Simulation summary

We ran MACE-MPA-0 (machine-learned potential) on W in Pm-3n (+1% uniaxial strain along [110], other dimensions held) (remark: without LO-TO splitting) and found that its highest-frequency Γ mode without LO–TO splitting is 179 cm^-1.

When hexagonal ZrAgGa in P-6m2, No. 187 is calculated with PET-OMAD-S (machine-learned potential) (remark: without LO-TO splitting), the highest-frequency Γ mode without LO–TO splitting is 219 cm^-1.